Simulation summary

Calculations on the F-43m InSb host with tin incorporated at 3.12% of the indium lattice positions (4.5×10²⁰ cm⁻³) (periodically arranged neutral impurities, cell dimensions from r2SCAN+rVV10 for the undoped crystal, no spin-orbit interaction) with HSE06 on r2SCAN geometries (remark: this method missed its lab check; the Fermi level is uncertain; the sampled k-points may miss some valleys) yield a Fermi level position above the VBM of 1.241 eV and a doping-induced increase in optical bandgap of 0.991 eV.

With TASK on r2SCAN geometries, we obtain for Ta-substituted anatase TiO2 (I41/amd) ([Ta] = 4.6×10²⁰ cm⁻³, 1.56% of Ti sites) (periodic charge-neutral doping, pristine r2SCAN lattice constants, SOC not included) (remark: the same calculation in HSE06 missed its lab check) a Fermi level position above the VBM of 3.237 eV, a m*_opt (electrons) of 0.814 m_e and a Drude plasma frequency of 0.880 eV.